Calculated properties

BaMn₃As₃ in P6₃/m, no. 176 was studied in r2SCAN, where its resistivity times mean free path along worst axis equals 448 ×10⁻¹⁶ Ω m².
Within r2SCAN, Ti₅B₆ in Cmmm, no. 65 is found to have a resistivity times mean free path along worst axis of 29.0 ×10⁻¹⁶ Ω m².
Within r2SCAN, Sc4Pt5 in P63/mcm is found to have a resistivity times mean free path along worst axis of 19.9 ×10⁻¹⁶ Ω m².
La₄ZrP₅ in I4, no. 79 was studied in r2SCAN+rVV10, where its resistivity times mean free path along worst axis equals 38.2 ×10⁻¹⁶ Ω m².
YCoZn₄ in Pmma, no. 51 was studied in r2SCAN, where its resistivity times mean free path along worst axis equals 35.1 ×10⁻¹⁶ Ω m².
CuSb in P6₃/mmc, no. 194 was studied in r2SCAN, where its resistivity times mean free path along worst axis equals 9.22 ×10⁻¹⁶ Ω m².
Within r2SCAN, Cu3Ag in C2/m is found to have a resistivity times mean free path along worst axis of 7.90 ×10⁻¹⁶ Ω m².
TiTa₂S₆ in C2/m, no. 12 was studied in r2SCAN+rVV10, where its resistivity times mean free path along worst axis equals 136 ×10⁻¹⁶ Ω m².
Within r2SCAN, Ca4Ir in I41/amd is found to have a resistivity times mean free path along worst axis of 34.7 ×10⁻¹⁶ Ω m².
Within r2SCAN, Sr2LaCu3O7 in Pmmm is found to have a resistivity times mean free path along worst axis of 328 ×10⁻¹⁶ Ω m².
Within r2SCAN, Mg₄IrPtSn₂ in P6̄m2, no. 187 is found to have a resistivity times mean free path along worst axis of 293 ×10⁻¹⁶ Ω m².
Within r2SCAN+rVV10, Y5Ni2Te2 in Cmcm is found to have a resistivity times mean free path along worst axis of 55.8 ×10⁻¹⁶ Ω m².
MgPdAuGa in Pmmm, no. 47 was studied in r2SCAN, where its resistivity times mean free path along worst axis equals 10.2 ×10⁻¹⁶ Ω m².
Within r2SCAN, Ti4CNS2 in P-3m1 is found to have a resistivity times mean free path along worst axis of 19.8 ×10⁻¹⁶ Ω m².
Hf5Ru4Cu in P4/mmm was studied in r2SCAN, where its resistivity times mean free path along worst axis equals 31.5 ×10⁻¹⁶ Ω m².
Within r2SCAN, Ca₂Pd₄Zn₅ in Fmmm, no. 69 is found to have a resistivity times mean free path along worst axis of 31.4 ×10⁻¹⁶ Ω m².
Within r2SCAN, Au3InGa2 in P21/m is found to have a resistivity times mean free path along worst axis of 16.2 ×10⁻¹⁶ Ω m².
Within r2SCAN, HfZr₂Ni₂Pd₂P₄ in Pm, no. 6 is found to have a resistivity times mean free path along worst axis of 125 ×10⁻¹⁶ Ω m².
HoPt₂In in P6₃/mmc, no. 194 was studied in r2SCAN, where its resistivity times mean free path along worst axis equals 16.1 ×10⁻¹⁶ Ω m².
Within r2SCAN, LaAg₂Zn₁₀ in Fmmm, no. 69 is found to have a resistivity times mean free path along worst axis of 16.9 ×10⁻¹⁶ Ω m².
Within r2SCAN, NbWPd₆ in Pmm2, no. 25 is found to have a resistivity times mean free path along worst axis of 28.6 ×10⁻¹⁶ Ω m².
Within r2SCAN, Y₈PtSe₃S₄ in R3̄m, no. 166 is found to have a resistivity times mean free path along worst axis of 44.8 ×10⁻¹⁶ Ω m².
Within r2SCAN, Ca₂PdGe in Amm2, no. 38 is found to have a resistivity times mean free path along worst axis of 55.0 ×10⁻¹⁶ Ω m².
Within r2SCAN, LaAgAl₄ in C2/m, no. 12 is found to have a resistivity times mean free path along worst axis of 35.0 ×10⁻¹⁶ Ω m².